Computed values

GeO4Ti, film with its surfaces parallel to the (100) planes, ca. 9 Å thick, in the ordered crystal's own setting, outermost Ti sites occupied by Sn; HSE12s+SOC; electron affinity: 4.30 eV
Cl2PtTe, neutral missing tellurium atom in a sheet, 32 atoms/cell; DFT-HSE06; electron affinity: 4.64 eV
Ca2AuO2Br (R-3m), (11-20) surface, 5.7 Å film; DFT-r2SCAN; electron affinity: 1.83 eV
trigonal IrO6Ru2 (No. 164), (10-10) slab, 11.9 Å thick film; DFT-HSE06 (remark: doubtful); electron affinity: 5.97 eV
hexagonal FSeY (No. 194), (10-10) slab, 10.5 Å thick film; DFT-r2SCAN; electron affinity: 4.14 eV
Ga5PAs3Sb (Imm2), (010) surface, 4.0 Å film; HSE03; electron affinity: 3.56 eV
orthorhombic ordered Hg0.5Zn0.5Te (No. 33), (010) slab, 8.9 Å thick film; DFT-r2SCAN; electron affinity: 3.74 eV
monoclinic CsIn2O2Rb (No. 8), (010) slab, 3.6 Å thick film; DFT-HSE06 (remark: doubtful: the cells may differ in a second way, such as a distortion that only some of them made, so their differences needn't come from the stated change); electron affinity: 1.19 eV
monoclinic IrO4Sc (No. 14), (001) slab, 7.0 Å thick film; DFT-r2SCAN; electron affinity: 5.75 eV
orthorhombic AgS2Sb (No. 62), (010) slab, 9.6 Å thick film; PBEsol+D3(BJ); electron affinity: 4.11 eV
Pt2Se6Sn, lead dopant on a tin site in a sheet, 1-in-4 replacement; HSE12s; electron affinity: 4.65 eV
ordered Zr0.75Ti0.25S2, two-dimensional (2D) nanosheet; DFT (LDA); electron affinity: 5.86 eV
monoclinic Al5As2P2Sb (No. 8), (010) slab, 8.0 Å thick film; DFT-r2SCAN; electron affinity: 4.16 eV
ClI2Rh, selenium dopant on an iodine site in a sheet, 1-in-16 replacement; DFT-HSE06; electron affinity: 4.97 eV
GeRhTe3, two-dimensional (2D) nanosheet; HSEsol; electron affinity: 4.22 eV
NaAg2AsO4 (I-42m), (100) surface, 9.9 Å film; DFT-HSE06; electron affinity: 4.50 eV
tetragonal AlLiSe2 (No. 122), (110) slab, 4.1 Å thick film; TM; electron affinity: 2.89 eV
α-Ga2O3, (0001) slab, 9.0 Å thick film; DFT (LDA); electron affinity: 4.36 eV; vs measured: Ga2O3 (C2/m): electron affinity 4 eV
rhombohedral Br6Tl2Zr (No. 148), two-dimensional (2D) nanosheet, 3-layer slab; HISS+SOC; electron affinity: 3.68 eV
Hf4S8Te2Zr, neutral missing sulfur atom (site 2 of 4) in a sheet, 30 atoms/cell; DFT (LDA); electron affinity: 5.09 eV
tetragonal GeO6ScTa (No. 102), (100) slab, 9.3 Å thick film; rVV10; electron affinity: 5.21 eV
Hg5S2Te3 (I-4m2), (100) surface, 8.9 Å film; DFT-PBEsol (remark: doubtful: the cells may differ in a second way, such as a distortion that only some of them made, so their differences needn't come from the stated change); electron affinity: 4.62 eV
HgZn3STe3 (P3m1), (11-20) surface, 8.5 Å film; BEEF-vdW; electron affinity: 4.07 eV
monoclinic SnTe4Y2 (No. 12), (001) slab, 13.5 Å thick film; DFT-r2SCAN; electron affinity: 4.41 eV